crystal  system  method  first product's Hirshfeld charge on copper [e]  interatomic distance R(N-H) of the newly created bond in the second product [Å]  Mayer bond order (MBO) of the newly formed N–H bond in the second product  partial atomic charge of nitrogen in the second product (Hirshfeld method) [e]
the gas-phase abstraction Cu(iPr-amd) + NH2 → Cu(CH3CH(CH3)NC(CH3)NC(CH3)CH3) + NH3  iPr-amd: N,N'-diisopropylacetamidinate  ωB97X-D3(BJ)  0.34  1.01  1.00  -0.33